DFT results

Crystal	Space group	System	Functional	Remark	Result
amorphous In-Ga-Zn-O (In:Ga:Zn = 2:3:1)	-	O atom (bonded to 2 In, 1 Ga and 1 Zn; 2.73 Å from the defect) at an O vacancy (charge +2; the missing O was bonded to 1 In and 2 Ga; nearest metals Ga at 2.2 Å, In at 2.2 Å, Ga at 2.8 Å, Zn at 3.0 Å and In at 3.1 Å)	LAK on r²SCAN geometries	such values missed their lab check; a learned potential made the glass	¹⁷O C_Q 2.09 MHz
dried amorphous SiO2, with strained, exposed Si and 1.4 free OH per nm²	-	Co atom (bonded to 7 C, and to Si of the surface) of intact adsorbed CoCp(CO)2, coverage 0.69 per nm²	r²SCAN on r²SCAN+rVV10 geometries	one small patch, and a learned potential made the glass; the surface is metastable, as it has a lower form; at best metastable, as a reacted form is lower	Bader charge on Co in the ground state 0.47 e; final-state Bader charge of Co, including the core-hole charge 0.39 e; extra electrons in the adsorbate's Bader volumes with the core hole relative to the ground state (overestimate of charge transfer) 0.23
a free-standing (101) film of 6 cation layers cut from tetragonal (P42/nmc) ZrO2	-	indexed on a 3.6 × 3.6 × 5.2 Å cell, with 2 H2O taken up on each face, doped with 1 Ge for Zr per 45 Å² cell, dopants in the outermost cation layer	PBEsol on r²SCAN+rVV10 geometries	the same calculation in r2SCAN+rVV10 missed its lab check	segregation energy per Ge atom from the film center, negative if favored -0.516 eV per Ge
Re (rhenium)	P6₃/mmc	unsupported 1.05-nm-thick nanosheet with (101̄1) faces, made, atomic layers: 10, termination: Re (both surfaces), as-cut outer layer spacing: 0.35 Å	r2SCAN	this method missed its lab check on elements' work functions	Φ 4.99 eV